First-principles data

According to GAM, titanium molybdenum silicide (Ti3Mo3Si4) [Amm2, #38] has a theoretical band gap of 0.00 eV. According to r2SCAN meta-GGA, Al3 As2 Au1 Se2 [P-4m2, #115] has a lowest optical phonon at the zone centre (negative if imaginary) of -30.56 cm⁻¹. According to r2SCAN meta-GGA, potassium lithium oxide (KLiO) [Cmce, #64] (under +1.5% shear between [100] and [010]) has a static dielectric constant of 9.3. At the MN15 level, copper tin fluoride (CuSnF6) [P-1, #2] (uniaxially strained by -4.5% along [010], zero transverse strain) shows a theoretical band gap of 6.63 eV. According to PET-MAD-S 1.6 (machine-learned potential), sodium gallium iodide (Na2GaI3) [Immm, #71] has a shear modulus (Hill average) of 8.48 GPa, a Young's modulus (Hill average) of 21.72 GPa, a Poisson's ratio (Hill average) of 0.281, a longitudinal speed of sound in a polycrystal of 2.628 km/s, a transverse speed of sound in a polycrystal of 1.450 km/s and an elastic Debye temperature of 148.4 K. According to SevenNet-0 (machine-learned potential), the Mn-Fe-Rh compound Mn3FeRh2 [P4/mmm, #123] has a shear modulus (Hill average) of 83.77 GPa, a Young's modulus (Hill average) of 221.8 GPa, an elastic constant C11 of 253.8 GPa, an elastic constant C12 of 153.5 GPa, an elastic constant C13 of 200.5 GPa and an elastic constant C33 of 333.1 GPa. According to HSE06 hybrid DFT, Al3 As1 Ga1 Sb3 [Pmm2, #25] ((100)-plane biaxial strain: +0.75%) has a lattice constant a of 4.262 Å, a lattice constant b of 8.626 Å, a lattice constant c of 6.074 Å, a density of 4.394 g/cm³, a mean distance to the nearest neighbour of 2.582 Å and a shortest distance from As to its first shell of neighbours of 2.495 Å. According to PET-OMat-S (machine-learned potential), RbLiHgTe [F-43m] has a formation energy of -0.58 eV per atom.